Within r²SCAN+rVV10, a surface O atom (bonded to Ga, and to Si of the adsorbate; 0.3 Å above the adsorbate-free surface's top heavy atom) beside reacted SiHCl3 (split into Cl2HSi (on Ga and O) and Cl (on Ga)) on bare (010) β-Ga2O3 (at a coverage of 0.73/nm²) (remark: the surface is metastable, as it has a lower form; other products may be lower) is found to have an O-Ga bond distance of 1.88 Å and a bond length between surface O and adsorbate Si of 1.61 Å.